compound; space group; case; method; result; experiment
ZrMoS4; Pmmn, #59; isolated sheet, 2 layers; PBE+D3(BJ); work function Φ 6.17 eV; -
Na3As-type Na3Sb; -; (0001) face, 14.2 Å film; HSE06 hybrid DFT; calculated direct band gap 1.130 eV; bulk Na3Sb (α, P63/mmc): band gap 1.1 eV